{"formula": "NbMnB", "sg": "P-62m", "xc": "r²SCAN", "bulk modulus B [GPa]": 286}
{"formula": "LaV3O6", "sg": "C2/m", "xc": "r²SCAN+U", "average volume per atom [Å^3/atom]": 12.9}